## β-Si3N4 (P6_3/m), interstitial Ti atom, overall spin moment 3 μB when the defect charge is +1, 2 μB when it is 0
DFT-HSE06 results
remark: one charge is never the lowest (negative U)
mass-weighted atomic displacement between the relaxed +1 and 0 charge states: 1.08 amu^½ Å
largest single-atom relaxation between charge states +1 and 0: 0.10 Å

## Si(111), with one H on each top Si atom, etch step (*Si)3SiF + F(g) → (*Si)2SiF2 + *Si• (F• breaking the Si-Si back bond), 1.15 nm² cell
HSE06-D3(BJ)//r2SCAN+rVV10 results
remark: this method missed its lab check on barriers; a barrierless path may exist; its electronic state is in doubt; semilocal DFT tends to lower or remove radicals' barriers; the etchant has already bound at the start; the saddle covers only part of the step; the saddle may be that of another motion
activation energy of the reverse reaction, measured from an intermediate: 0.95 eV

## CH3C(O)CC(CH)O* dissociation to CH2C(O)CC(CH)O* + H* at the (211) surface of iridium
RPBE//rev-vdW-DF2 results
remark: not checked against measurements
ΔE_rxn (species adsorbed separately): -0.40 eV

## substrate-free ZrO2 film 8 cation layers thick, cut parallel to the (011) plane of the monoclinic P21/c crystal, NH groups replacing surface oxygen one for one, 3 per 38 Å² on each face
HSE06 on r2SCAN+rVV10 geometries results
remark: not checked against measurements; sensitive to the arrangement of H
magnitude of the vacuum-level step across the film: 0.00 eV
ionization potential change ΔI compared with the bare slab (bulk valence band top to vacuum level, both faces averaged): -0.69 eV

## clean (10-10) surface of AlN following HF adsorption to a coverage of 4.3 molecules/nm², removal of one surface atom as NH3(g), 0.93 nm² surface cell
rev-vdW-DF2//r2SCAN+rVV10 results
remark: not checked against measurements; an upper bound
ΔE_rem (minimum over sites found, any ligands supplied by the surface): 6.20 eV

## a-InGaO (In:Ga = 1:5), O atom (bonded to 3 Ga; 3.82 Å from the defect) at interstitial H (charge -1; as H on metal; nearest metals Ga at 1.6 Å, Ga at 2.6 Å, Ga at 3.1 Å, Ga at 3.2 Å and Ga at 3.3 Å)
DFT-r2SCAN results
remark: such values missed their lab check; a learned potential made the glass; usually not the lowest form at this charge
¹⁷O quadrupole coupling C_Q (eQV_zz/h): 6.00 MHz
η_Q: 0.45

## fcc Cu/fcc Rh (001) interface, listed bottom to top, common cell with 10:9 surface unit cells, peak strain 0.4%, successive crystals' close-packed directions rotated 18°
PBEsol + Landauer transport results
remark: the same calculation in r2SCAN missed its lab check; an idealized interface
area-normalized resistance: 0.584 fΩ m²
electron reflection coefficient R (mean), bottom Cu side incidence: 27.3 %
R̄ (incident from top Rh): 66.5 %
Landauer conductance divided by cross-sectional area: 0.8027 ×10¹⁵ S/m²

## one W atom on free-standing pristine graphene, at 6% biaxial tension
HSE06+rVV10 on r2SCAN+rVV10 geometries results
remark: not checked against measurements; assumes that the spin changes freely
E_b for penetration through the sheet, from the landing site: 1.70 eV

## gas-phase dissociative electron attachment e⁻ + Rh(C5Me5) → Rh + C5Me5⁻
B2GP-PLYP-D3(BJ)//ωB97X-D3(BJ) results
remark: not checked against measurements; a ground state's spin is unsure; an atom's spin-orbit lowering may be too small
thermodynamic threshold energy at 0 K: 1.79 eV

## C49 TiSi2
RPBE results
remark: not checked against measurements
aa component of the squared intraband plasma frequency, (ħω_p,aa)²: 11.6 eV²
bb component of the squared intraband plasma frequency, (ħω_p,bb)²: 4.85 eV²
ħ²ω_p² (Drude, E ∥ c): 12.6 eV²

## transition state of the gas-phase addition Nb((CH3)3CN)(N(CH3)2)3 + H2 → NbH((CH3)3CNH)(N(CH3)2)3, S = 0 pathway
ωB97X-D3(BJ) results
breaking H-H bond distance: 1.14 Å
Mayer bond order of the breaking H-H bond: 0.39
incipient Nb–H bond distance: 2.04 Å
Mayer bond order (MBO) of the Nb–H bond being formed: 0.60
incipient H–N bond distance: 1.28 Å
Mayer bond order (MBO) of the H–N bond being formed: 0.38

## three-coordinated Ge defect (2 × Ge, 1 × O neighbors) near the interface of Ge(001) with GeO2, 0.9 Å into the Ge from interface 1, total charge +1, reaction: Ge-H + H on an anion → bare Ge + H2
HISS + transition-state theory with a kT/h prefactor results
remark: one path at one site in one model; the reactants have a lower arrangement; not checked against measurements
log10(k_f/s⁻¹) with zero-point energy correction at 125 °C: 1.6
log10(k_f/s⁻¹) with zero-point energy correction at 400 °C: 6.5